DFT results

Within DFT-PBEsol, MgZnSeTe (Cc) is found to have an enthalpy of formation of -0.76 eV atom⁻¹.

HgMg3Se4 (Amm2) was studied in SevenNet-0+D3(BJ) (machine-learned potential), where its enthalpy of formation equals -0.96 eV atom⁻¹.